[r2SCAN+U+rVV10] Mg5FeCl12 (space group C2/m): mean Bader charge (Mg) = 1.74 e, mean Bader charge (Fe) = 1.36 e, mean Bader charge (Cl) = -0.84 e
[r2SCAN meta-GGA] Hf4NiZn3 (space group P4/mmm): mean Bader charge (Hf) = 1.15 e, mean Bader charge (Ni) = -1.38 e, mean Bader charge (Zn) = -1.08 e
[r2SCAN+rVV10] Na2Sb5O3(SCN)2F9 (space group P-1, #2): mean Bader charge (F) = -0.78 e
[r2SCAN+rVV10] CsNa5Sb2 (space group Immm, #71): mean Bader charge (Cs) = 0.71 e, mean Bader charge (Na) = 0.76 e, mean Bader charge (Sb) = -2.25 e
[r2SCAN meta-GGA] La2Ga2Al (space group P4/mbm, #127): mean Bader charge (La) = 1.25 e, mean Bader charge (Ga) = -1.15 e, mean Bader charge (Al) = -0.20 e
[r2SCAN+rVV10] YAtCl2 (space group C2/m): mean Bader charge (Y) = 2.09 e, mean Bader charge (At) = -0.60 e, mean Bader charge (Cl) = -0.74 e
[r2SCAN meta-GGA] Zr3TaPd12 (space group P4/mmm, #123): mean Bader charge (Zr) = 1.80 e, mean Bader charge (Ta) = 1.52 e, mean Bader charge (Pd) = -0.58 e
[r2SCAN meta-GGA] CoPd6Cu (space group Fm-3m, #225): mean Bader charge (Co) = 0.57 e, mean Bader charge (Pd) = -0.15 e, mean Bader charge (Cu) = 0.31 e
[r2SCAN meta-GGA] La2Au4ZnSi3 (space group P-4m2): mean Bader charge (La) = 1.63 e, mean Bader charge (Au) = -1.13 e, mean Bader charge (Zn) = 0.34 e, mean Bader charge (Si) = 0.30 e
[r2SCAN+rVV10] Rb3Pb2US6 (space group C2/m, #12): mean Bader charge (Rb) = 0.80 e, mean Bader charge (Pb) = 1.07 e, mean Bader charge (U) = 2.18 e, mean Bader charge (S) = -1.12 e
[r2SCAN+U] HoCrO3 (space group Pnma): mean Bader charge (Ho) = 2.19 e, mean Bader charge (Cr) = 1.85 e, mean Bader charge (O) = -1.35 e
[r2SCAN+rVV10] Ba2LaPaAs4 (space group P2/m, #10): mean Bader charge (Ba) = 1.32 e, mean Bader charge (La) = 1.67 e, mean Bader charge (Pa) = 1.92 e, mean Bader charge (As) = -1.56 e
[r2SCAN meta-GGA] BaNi6Ga12 (space group R-3m, #166): mean Bader charge (Ba) = 1.23 e, mean Bader charge (Ni) = -0.53 e, mean Bader charge (Ga) = 0.16 e
[r2SCAN meta-GGA] BaSr2AlO4F (space group I4/mcm, #140): mean Bader charge (Ba) = 1.58 e, mean Bader charge (Sr) = 1.60 e, mean Bader charge (Al) = 2.52 e, mean Bader charge (O) = -1.61 e, mean Bader charge (F) = -0.86 e
[r2SCAN meta-GGA] Ni4B3 (space group C2/c, #15): mean Bader charge (Ni) = 0.17 e, mean Bader charge (B) = -0.22 e
[r2SCAN meta-GGA] SrPtAuIn2 (space group P4/nmm, #129): mean Bader charge (Sr) = 1.47 e, mean Bader charge (Pt) = -1.45 e, mean Bader charge (Au) = -0.94 e, mean Bader charge (In) = 0.46 e